DFT-r2SCAN gives BaCu2SiSe4 in #154 a barycentre of the filled part of the Se 4p band referenced to the valence band edge Ev of -3.29 eV.
DFT-r2SCAN gives Gd3MnGaS7 in #173 a barycentre of the filled part of the Ga 4s band referenced to the valence band edge Ev of -8.14 eV, a 4p-projected electron count per Ga site in the occupied bands of 1.7, a 3p-projected electron count per S site in the occupied bands of 4.7 and a barycentre of the filled part of the S 3p band referenced to the valence band edge Ev of -2.74 eV.
r2SCAN+rVV10 predicts that KInSn2Br6 in C2/c has a barycentre of the filled part of the Sn 5s band referenced to the valence band edge Ev of -5.32 eV, a 5p-projected electron count per Sn site in the occupied bands of 1.5, a 4p-projected electron count per Br site in the occupied bands of 5.4 and a barycentre of the filled part of the Br 4p band referenced to the valence band edge Ev of -2.47 eV.
r2SCAN+rVV10 predicts that MgSbS2Cl in #12 has a barycentre of the filled part of the Cl 3p band referenced to the valence band edge Ev of -2.42 eV.